Gallium incorporated on the platinum sublattice (Ga(Pt)) in rhombohedral La2Pt6PdB in R-3m, no. 166 (sublattice concentration 1/24) was studied in rev-vdW-DF2, where its near-Fermi-level density of states (DOS, window half-width ≈ 0.4 eV) equals 0.470 states/eV per atom.